First-principles data

According to r2SCAN+rVV10, lithium hexafluorostannate [P-31m] (remark: or more) has a vertical energy gap from the conduction band edge to the next band up of 5.00 eV and a minimum CB to CB+1 separation ΔE_min around the CBM of 5.00 eV.
At the r2SCAN+rVV10 level, Zn2MgF6 [P-31m] (remark: or more) shows a vertical energy gap from the conduction band edge to the next band up of 5.00 eV and a minimum CB to CB+1 separation ΔE_min around the CBM of 5.00 eV.